- Cr(SH)S (space group Pnma): r2SCAN abs(C_Q) for H 0.118 MHz, maximum hydrogen nuclear quadrupole resonance (NQR) frequency 0.089 MHz
- Ti6GeBi2 (space group #189): r2SCAN abs(C_Q) for Bi 102 MHz, maximum bismuth nuclear quadrupole resonance (NQR) frequency 17.0 MHz
- ScMg2Pd2 (space group C2/m): r2SCAN abs(C_Q) for Mg 1.80 MHz, maximum magnesium nuclear quadrupole resonance (NQR) frequency 0.515 MHz, palladium electric field gradient (V_zz) -6.10 ×10²¹ V/m², (V_xx − V_yy)/V_zz at the Pd site 0.56, abs(C_Q) for Pd 97.4 MHz, maximum palladium nuclear quadrupole resonance (NQR) frequency 27.7 MHz
- ZrPdAu (space group #107): r2SCAN abs(C_Q) for Pd 81.2 MHz, maximum palladium nuclear quadrupole resonance (NQR) frequency 24.3 MHz
- Ca2MgWO6 (space group C2/m): r2SCAN abs(C_Q) for Mg 2.10 MHz, maximum magnesium nuclear quadrupole resonance (NQR) frequency 0.558 MHz, tungsten electric field gradient (V_zz) 4.30 ×10²¹ V/m², (V_xx − V_yy)/V_zz at the W site 0.94
- La2Pd4InP3 (space group #115): r2SCAN abs(C_Q) for In 295 MHz, maximum indium nuclear quadrupole resonance (NQR) frequency 49.2 MHz
- Nb2Mo2C3 (space group #12): r2SCAN abs(C_Q) for Mo 3.77 MHz, maximum molybdenum nuclear quadrupole resonance (NQR) frequency 1.13 MHz
- LaSc2Ag2Sn2 (space group #166): r2SCAN abs(C_Q) for Sc 2.75 MHz, maximum scandium nuclear quadrupole resonance (NQR) frequency 0.589 MHz, silver electric field gradient (V_zz) -2.57 ×10²¹ V/m², (V_xx − V_yy)/V_zz at the Ag site 0.00, tin electric field gradient (V_zz) -8.17 ×10²¹ V/m², (V_xx − V_yy)/V_zz at the Sn site 0.00
- C17H10BrNO4 (space group #4): r2SCAN+rVV10 abs(C_Q) for Br 543 MHz, maximum bromine nuclear quadrupole resonance (NQR) frequency 272 MHz
- Rb2AmTa2O7 (space group #139): r2SCAN abs(C_Q) for Ta 1545 MHz, maximum tantalum nuclear quadrupole resonance (NQR) frequency 331 MHz
- Ba2Ni2Ga (space group #166): r2SCAN+rVV10 abs(C_Q) for Ni 17.0 MHz, maximum nickel nuclear quadrupole resonance (NQR) frequency 8.48 MHz, gallium electric field gradient (V_zz) 10.9 ×10²¹ V/m², (V_xx − V_yy)/V_zz at the Ga site 0.00, abs(C_Q) for Ga 45.2 MHz, maximum gallium nuclear quadrupole resonance (NQR) frequency 22.6 MHz
- Rb2Na2OsO6 (space group #12): r2SCAN abs(C_Q) for Na 2.56 MHz, maximum sodium nuclear quadrupole resonance (NQR) frequency 1.28 MHz
- LaCuOTe (lanthanum copper oxytelluride) (space group #129): r2SCAN abs(C_Q) for Cu 2.67 MHz, maximum copper nuclear quadrupole resonance (NQR) frequency 1.34 MHz, oxygen electric field gradient (V_zz) 0.31 ×10²¹ V/m², (V_xx − V_yy)/V_zz at the O site 0.00, abs(C_Q) for O 0.189 MHz, maximum oxygen nuclear quadrupole resonance (NQR) frequency 0.057 MHz
- Na2CaPbF8 (space group #47): r2SCAN abs(C_Q) for Ca 3.55 MHz, maximum calcium nuclear quadrupole resonance (NQR) frequency 0.730 MHz, lead electric field gradient (V_zz) 17.9 ×10²¹ V/m², (V_xx − V_yy)/V_zz at the Pb site 0.87
- C8H6Br2Cu2N4 (space group #14): r2SCAN+rVV10 abs(C_Q) for Br 89.2 MHz, maximum bromine nuclear quadrupole resonance (NQR) frequency 45.3 MHz
- AuHfN (space group I4/mmm): r2SCAN abs(C_Q) for N 0.424 MHz, maximum nitrogen nuclear quadrupole resonance (NQR) frequency 0.318 MHz
- K4NaCuO2S (space group P4/mmm): r2SCAN+rVV10 abs(C_Q) for S 2.19 MHz, maximum sulfur nuclear quadrupole resonance (NQR) frequency 1.10 MHz
- Ba4AgInO (space group #63): r2SCAN abs(C_Q) for O 1.53 MHz, maximum oxygen nuclear quadrupole resonance (NQR) frequency 0.458 MHz
- La2Ni4Al5 (space group #69): r2SCAN abs(C_Q) for Ni 4.54 MHz, maximum nickel nuclear quadrupole resonance (NQR) frequency 2.27 MHz
- CsYbGaTe3 (space group #63): r2SCAN+rVV10 abs(C_Q) for Ga 19.8 MHz, maximum gallium nuclear quadrupole resonance (NQR) frequency 11.4 MHz
- RbKGa3 (space group #139): r2SCAN abs(C_Q) for K 1.89 MHz, maximum potassium nuclear quadrupole resonance (NQR) frequency 0.947 MHz
- BaNiIrAs2 (space group #119): r2SCAN abs(C_Q) for Ni 10.2 MHz, maximum nickel nuclear quadrupole resonance (NQR) frequency 5.11 MHz, arsenic electric field gradient (V_zz) -1.92 ×10²¹ V/m², (V_xx − V_yy)/V_zz at the As site 0.47, abs(C_Q) for As 14.4 MHz, maximum arsenic nuclear quadrupole resonance (NQR) frequency 7.47 MHz
- Zr2PtIn (space group #123): r2SCAN abs(C_Q) for In 265 MHz, maximum indium nuclear quadrupole resonance (NQR) frequency 44.2 MHz
- Hf2Ni2Al (space group #65): r2SCAN abs(C_Q) for Ni 26.2 MHz, maximum nickel nuclear quadrupole resonance (NQR) frequency 13.2 MHz, aluminum electric field gradient (V_zz) -3.56 ×10²¹ V/m², (V_xx − V_yy)/V_zz at the Al site 0.21, abs(C_Q) for Al 12.6 MHz, maximum aluminum nuclear quadrupole resonance (NQR) frequency 3.75 MHz